DFT results

With DD-PBE0, we obtain for F on O's site in amorphous In-Ga-Zn oxide (In:Ga:Zn = 1:3:6) (at an O site originally bonded to In at 2.12 Å, Zn at 2.15 Å, In at 2.29 Å, In at 2.41 Å) (remark: a learned potential made the glass; not checked against measurements; one site in one model) a reaction energy Er for occupying the vacant O site from ½F2 (charge state going from 0 to +1, electron chemical potential at the CBM, negative if downhill) of -3.96 eV and a reaction energy Er for occupying the vacant O site from ½F2 (charge state going from +2 to +1, electron chemical potential at the CBM, negative if downhill) of -4.79 eV.
Calculations on the gas-phase dissociation SiMe(NH2) → Si(NH2) + CH3 with B2GP-PLYP-D3(BJ)//ωB97X-D3(BJ) (remark: not checked against measurements) yield a bond strength (BDE, 0 K) of 3.02 eV.
Calculations on silver diffusing by the vacancy mechanism in TiC [Fm-3m] (Ti-site species + V_Ti pair, chemical-potential range cut off by elemental precipitation or spontaneous vacancies, stability against other compounds not imposed) with PBEsol on r2SCAN geometries (remark: the same calculation in r2SCAN missed its lab check; a lower path may be missing; diffusion in real samples may be far faster) yield a diffusion activation energy at the equilibrium vacancy concentration under Ti-rich conditions of 8.20 eV and a diffusion activation energy at the equilibrium vacancy concentration under C-rich conditions of 7.53 eV.
Calculations on gaseous Al(Me-amd)I2 (10 Pa in 100 Pa of N2, Me-amd: N,N'-dimethylacetamidinate) with unimolecular rate theory on r2SCAN-D4//PBE0-D3(BJ) (remark: the same calculation in ωB97M-V missed its lab check on main-group rates) yield a log10(k_max / s⁻¹) for total one-step unimolecular decomposition at 100 °C, with k_max an upper bound of -20.0, a log10(k_max / s⁻¹) for total one-step unimolecular decomposition at 200 °C, with k_max an upper bound of -12.8, a log10(k_max / s⁻¹) for total one-step unimolecular decomposition at 300 °C, with k_max an upper bound of -8.2, a log10(k_max / s⁻¹) for total one-step unimolecular decomposition at 400 °C, with k_max an upper bound of -4.9 and a temperature giving an upper bound of 0.01 s⁻¹ on the total first-order rate constant for one-step unimolecular decomposition of 520 °C.
With hybrid DFT (HSE06), we obtain for a freestanding InSe monolayer with one Se atom replaced by OH an equilibrium charge state at midgap of 1 e, a highest thermodynamically stable charge state of 1 e and a lower end of the range of stable charges of -1 e.
With rev-vdW-DF2//r2SCAN+rVV10, we obtain for the reaction Ru(tmm)(CO)3 → C7H5O3Ru* + H* (by C-H scission; Ru(tmm)(CO)3 = tricarbonyl(trimethylenemethane)ruthenium) at a full inhibitor layer of acetic acid (bound by AcOH → C2H3O2* + ½ H2; 6.8 per nm²), less one molecule per cell, on clean Co(0001) surface (in-plane cell area 1.47 nm²) (remark: not checked against measurements; the inhibitors move aside, over an unknown barrier) an adsorbed-product state energy with respect to the isolated reactants of 0.74 eV.
Calculations on the gas-phase dissociative ionization e⁻ + C6H5Cl → C6H4Cl⁺ (SMILES Clc1[c]cccc1) + H + 2 e⁻ (parent molecule: chlorobenzene) with PBE0-D3(BJ)//ωB97X-D3(BJ) yield a thermochemical threshold at 0 K of 13.42 eV.
Calculations on a Si dangling bond (Si₂O back-bonds) near the interface of SiO2 with Si0.75Ge0.25(001) strained to the Si lattice (0.7 Å into the Si0.75Ge0.25 from interface 2, total charge 0, reaction: Si-H + H′2 → Si-H′ + HH′) with r2SCAN+rVV10 (remark: one path at one site in one model; the products have a lower arrangement; the same calculation in HSE06 missed its lab check) yield an energy of the reaction end point, taking the isolated charge-neutral passivated site plus H2(g) as zero of 0.77 eV.